Computed values

AlZr4S8 (space group R-3m); r2SCAN; theoretical density 3.94 g/cm3; energy above the convex hull of competing phases 92 meV/atom; cohesive energy 5.49 eV atom⁻¹; total DOS at the Fermi energy 0.23 per eV per atom
ZrTi2C3 (space group P-3m1); r2SCAN; theoretical density 5.55 g/cm3; energy above the convex hull of competing phases 61 meV/atom; cohesive energy 7.24 eV atom⁻¹; total DOS at the Fermi energy 0.13 per eV per atom
NiAuBi3 (space group P21/m); r2SCAN+rVV10; theoretical density 12.01 g/cm3; energy above the convex hull of competing phases 14 meV/atom; cohesive energy 3.26 eV atom⁻¹; total DOS at the Fermi energy 0.42 per eV per atom
Sr2Cu2MgTiS6 (space group P21/c); r2SCAN+rVV10; theoretical density 4.11 g/cm3; energy above the convex hull of competing phases 12 meV/atom; cohesive energy 4.67 eV atom⁻¹
Sr4Zn2O (space group P4/nmm); r2SCAN; theoretical density 4.19 g/cm3; energy above the convex hull of competing phases 77 meV/atom; cohesive energy 2.74 eV atom⁻¹; total DOS at the Fermi energy 0.47 per eV per atom
YbSiO3 (space group C2/c); r2SCAN; theoretical density 6.15 g/cm3; energy above the convex hull of competing phases 47 meV/atom; cohesive energy 6.21 eV atom⁻¹
CaY2MgAl2Hf2O12 (space group I-42d); r2SCAN; theoretical density 5.74 g/cm3; cohesive energy 6.90 eV atom⁻¹
ordered AlAs0.5P0.5 (space group I-42d); r2SCAN+rVV10; theoretical density 3.08 g/cm3; energy above the convex hull of competing phases 3 meV/atom; cohesive energy 4.19 eV atom⁻¹
Cu2SiSe3 (space group Cc); r2SCAN+rVV10; theoretical density 5.32 g/cm3; energy above the convex hull of competing phases 17 meV/atom; cohesive energy 3.88 eV atom⁻¹ [experiment: density 5.237 g/cm³ (β, monoclinic, X-ray density)]
Bi2Cr5O18 (space group P1); r2SCAN+rVV10; theoretical density 4.30 g/cm3; energy above the convex hull of competing phases 51 meV/atom; cohesive energy 4.64 eV atom⁻¹
NiPd2Si3 (space group P21/c); r2SCAN; theoretical density 7.12 g/cm3; energy above the convex hull of competing phases 45 meV/atom; cohesive energy 4.95 eV atom⁻¹; total DOS at the Fermi energy 0.26 per eV per atom
Ca2BiI (space group P63/mmc); r2SCAN+rVV10; theoretical density 4.90 g/cm3; cohesive energy 3.46 eV atom⁻¹
Sr2La2O5 (space group R-3m); r2SCAN+rVV10; theoretical density 5.85 g/cm3; energy above the convex hull of competing phases 93 meV/atom; cohesive energy 6.29 eV atom⁻¹
K3Mn2H2F5 (space group Immm); r2SCAN+rVV10; theoretical density 3.11 g/cm3; energy above the convex hull of competing phases 35 meV/atom; cohesive energy 3.79 eV atom⁻¹
EuZn7Ni8(CN)32 (space group C2); r2SCAN; theoretical density 2.33 g/cm3; energy above the convex hull of competing phases 247 meV/atom; cohesive energy 5.45 eV atom⁻¹
Ta4Se9 (space group P3m1); r2SCAN+rVV10; theoretical density 7.21 g/cm3; cohesive energy 5.20 eV atom⁻¹; total DOS at the Fermi energy 0.573 per eV per atom
Cs2Zr6TiTa2C6Bi4 (space group R-3); r2SCAN; theoretical density 7.69 g/cm3; energy above the convex hull of competing phases 76 meV/atom; cohesive energy 6.03 eV atom⁻¹; total DOS at the Fermi energy 0.30 per eV per atom
Hf3Cu4Sn4 (space group Cm); r2SCAN; theoretical density 9.21 g/cm3; energy above the convex hull of competing phases 20 meV/atom; cohesive energy 4.56 eV atom⁻¹; total DOS at the Fermi energy 0.12 per eV per atom
Ag7(SeO4)4 (space group C2); r2SCAN; theoretical density 5.48 g/cm3; energy above the convex hull of competing phases 8 meV/atom; cohesive energy 3.32 eV atom⁻¹; total DOS at the Fermi energy 0.35 per eV per atom
Sb2TeSe2 (space group Pnma); r2SCAN+rVV10; theoretical density 5.97 g/cm3; cohesive energy 2.90 eV atom⁻¹
NaCrMo2O8 (space group C2/c); r2SCAN+U; theoretical density 3.77 g/cm3; energy above the convex hull of competing phases -2 meV/atom
Tb3Al2 (space group P42/mnm); r2SCAN; theoretical density 6.77 g/cm3; energy above the convex hull of competing phases 18 meV/atom; total DOS at the Fermi energy 0.71 per eV per atom [experiment: Tb3Al2 (phase not stated): density 6.833 g/cm³ (X-ray density)]
PdZr8P4Se8 (space group R3m); r2SCAN; theoretical density 5.65 g/cm3; energy above the convex hull of competing phases 49 meV/atom; cohesive energy 5.44 eV atom⁻¹; total DOS at the Fermi energy 0.33 per eV per atom
HgSiTe2 (space group I4/mcm); r2SCAN+rVV10; theoretical density 6.40 g/cm3; energy above the convex hull of competing phases 124 meV/atom; cohesive energy 2.65 eV atom⁻¹; total DOS at the Fermi energy 0.07 per eV per atom
Pb31TeSe32 (space group Cm); HSEsol; theoretical density 8.27 g/cm3; energy above the convex hull of competing phases 29 meV/atom
TaVO5 (space group P21/c); r2SCAN+U+rVV10; theoretical density 6.73 g/cm3
Ho4IrAl (space group F-43m); r2SCAN; theoretical density 9.77 g/cm3; energy above the convex hull of competing phases -18 meV/atom; total DOS at the Fermi energy 0.58 per eV per atom
NaPdP2 (space group C2/c); r2SCAN; theoretical density 4.55 g/cm3; cohesive energy 3.51 eV atom⁻¹
La5Ni2PtGa2Si3BrF (space group P3m1); r2SCAN+rVV10; theoretical density 6.71 g/cm3; energy above the convex hull of competing phases 52 meV/atom; cohesive energy 5.30 eV atom⁻¹; total DOS at the Fermi energy 0.43 per eV per atom
ordered Sc1.5In0.5N (space group P63/mmc); r2SCAN; theoretical density 5.08 g/cm3; energy above the convex hull of competing phases 6 meV/atom; cohesive energy 5.65 eV atom⁻¹; total DOS at the Fermi energy 0.34 per eV per atom
Si2AsH4 (space group R-3); r2SCAN; theoretical density 0.94 g/cm3; energy above the convex hull of competing phases 27 meV/atom; cohesive energy 3.09 eV atom⁻¹
RbSc4Zr2B10O2 (space group P-6m2); r2SCAN; theoretical density 4.65 g/cm3; energy above the convex hull of competing phases 53 meV/atom; cohesive energy 6.39 eV atom⁻¹; total DOS at the Fermi energy 0.14 per eV per atom